{"formula": "SrCuZn3", "sg": "#15", "xc": "r²SCAN+SOC", "density of states within about 0.4 eV of the Fermi energy [states/eV per atom]": 0.488}
{"formula": "Hg2Al3GaSe4", "sg": "#8", "xc": "DFT-LDA", "hole effective mass (harmonic mean over directions) [m₀]": 0.411, "E_mix (ref. HgGa2Se2 and HgAl2Se2, both C2/m) [meV/atom]": -7.539}
{"formula": "BaYB12", "sg": "P4/mmm", "case": "neutral Y interstitial, 28-atom cell, from the pure elements", "xc": "r²SCAN", "formation energy [eV]": 5.53}
{"formula": "BaZn", "sg": "#221", "case": "(110) facet, 22.6 Å film", "xc": "r²SCAN", "γ_surf [J m⁻²]": 0.51}
{"formula": "CaZnIn", "sg": "#62", "xc": "GAM", "density of states within about 0.4 eV of the Fermi energy [states/eV per atom]": 0.509}
{"formula": "V2MoO6", "sg": "#136", "case": "(001) facet, 8.2 Å film", "xc": "r²SCAN", "density of states within about 0.2 eV of the Fermi energy [states/eV per atom]": 0.540}
{"formula": "SrCu2O3", "sg": "#65", "case": "F substituting for O (F_O) (3-fold site), 1 in 18", "xc": "GGA-PBEsol", "energy of substitution [eV]": -0.92}
{"formula": "GaTaO4", "sg": "I41md", "xc": "HLE16", "CBM effective mass [m₀]": 1.20}